First-principles data

DFT-r2SCAN predicts that volume diffusion of palladium in ruthenium (remark: this method missed its lab check) has an Arrhenius activation energy for diffusion, including any point-defect formation term of 4.98 eV.
DFT-r2SCAN gives volume diffusion of Si in fcc Rh (remark: this method missed its lab check) an Arrhenius activation energy for diffusion, including any point-defect formation term of 2.86 eV.
DFT-PBEsol predicts that volume diffusion of oxygen in molybdenum (remark: the same calculation in r2SCAN missed its lab check; the path in the bulk is nearly flat, and its top is unsure) has an Arrhenius activation energy for diffusion, including any point-defect formation term of 0.07 eV.
DFT-PBEsol predicts that nitrogen grain boundary diffusion in fcc iridium at the Σ9 (221)[1-10] symmetric tilt GB (remark: the same calculation in r2SCAN missed its lab check) has an activation energy for diffusion along [1-10] (including any defect formation energy) of 0.66 eV, an activation energy for diffusion along [11-4] (including any defect formation energy) of 2.08 eV, an activation energy difference relative to bulk diffusion, along the easiest direction of -1.44 eV and an Ea,gb(min) − Ea,bulk + ΔE_seg of -2.83 eV.
DFT-r2SCAN predicts that C diffusion along the Σ13 (320)[001] symmetric tilt grain boundary in fcc Cu (remark: this method missed its lab check) has an activation energy for diffusion along [001] (including any defect formation energy) of 0.75 eV, an activation energy for diffusion along [2-30] (including any defect formation energy) of 1.23 eV, an activation energy difference relative to bulk diffusion, along the easiest direction of -0.41 eV and an Ea,gb(min) − Ea,bulk + ΔE_seg of -1.11 eV.
RPBE gives Cu diffusion in bulk fcc Au (remark: the same calculation in r2SCAN missed its lab check) an Arrhenius activation energy for diffusion, including any point-defect formation term of 0.79 eV.
DFT-r2SCAN predicts that B diffusion along the coherent interface of W(001) with TiN(001) (commensurate 1:1 interface supercell, rotated 0°, TiN strained 5.9%/5.9%) (remark: this method missed its lab check; an idealized interface) has an activation energy for diffusion along [010] (including any defect formation energy) of 2.39 eV, an activation energy for diffusion along [-100] (including any defect formation energy) of 2.39 eV, an activation energy difference relative to bulk diffusion, along the easiest direction of 0.69 eV and an Ea,gb(min) − Ea,bulk + ΔE_seg of -0.87 eV.
DFT-r2SCAN predicts that intergranular diffusion of chlorine along the Σ5(310)[001] symmetrical tilt boundary of bcc tungsten (remark: this method missed its lab check) has an activation energy for diffusion along [001] (including any defect formation energy) of 1.33 eV, an activation energy for diffusion along [1-30] (including any defect formation energy) of 1.33 eV, an activation energy difference relative to bulk diffusion, along the easiest direction of -2.65 eV and an Ea,gb(min) − Ea,bulk + ΔE_seg of -4.83 eV.